Calculated properties

hybrid DFT (HSE06) predicts that the Sr-Mg-Pt-Sn compound Sr2MgPt2Sn3 (Cm, monoclinic) has a calculated bandgap energy of 0.00 eV.
r²SCAN+D3(BJ) gives AgAuAs2O4 (Pm, monoclinic) a calculated bandgap energy of 0.40 eV.
HISS gives Cs2GeCl5Br (I4mm, tetragonal) a calculated bandgap energy of 3.78 eV.
rVV10 gives the (001) surface of rock-salt lead polonide (t_film = 16.4 Å) a calculated bandgap energy of 0.39 eV.
DFT-PBEsol gives the (100) surface of D023 MgAg3 (t_film = 8.1 Å) a calculated bandgap energy of 0.00 eV.
hybrid DFT (HSE06) predicts that the (100) surface of CdZn4S2Se3 (Imm2, orthorhombic) (t_film = 7.9 Å) has a calculated bandgap energy of 2.85 eV.
hybrid DFT (HSE06) predicts that strontium zinc phosphide (Sr2ZnP2) (Ibam, orthorhombic) has a calculated bandgap energy of 1.42 eV.
HSE03 predicts that the (100) surface of Ca2CuFeO3Se (P4/nmm, tetragonal) (t_film = 3.8 Å) has a calculated bandgap energy of 0.00 eV.
hybrid DFT (HSE06) gives the (11-20) surface of strontium palladium phosphide (SrPdP) (P63/mmc, hexagonal) (t_film = 10.2 Å) a calculated bandgap energy of 0.00 eV.
HSEsol+SOC predicts that a thin (100)-oriented layer of Ca-Au-Ga-Al compound CaAu2GaAl (approx. thickness 8 Å, Zn instead of the outermost Al) has a calculated bandgap energy of 0.00 eV.
hybrid DFT (HSE06) gives the (110) surface of chromium iron antimonide (CrFeSb4) (P2/m, monoclinic) (t_film = 11.1 Å) a calculated bandgap energy of 0.00 eV.
hybrid DFT (HSE06) gives samarium platinum silicide (SmPtSi) (I41md, tetragonal) a calculated bandgap energy of 0.00 eV.
DFT-PBEsol gives the (110) surface of Hf4ZrC2N3 (I4mm, tetragonal) (t_film = 9.1 Å) a calculated bandgap energy of 0.00 eV.
hybrid DFT (HSE06) predicts that the (100) surface of Zr-Au compound ZrAu3 (Pmmn, orthorhombic) (t_film = 9.6 Å) has a calculated bandgap energy of 0.00 eV.
DFT-PBEsol predicts that the (11-20) surface of Ta2WMoP4 (P-6m2) (4.9 Å film) has a calculated bandgap energy of 0.00 eV.
HSE06+D3(BJ) gives Y2OBr2 (C2/m, monoclinic) a calculated bandgap energy of 0.40 eV.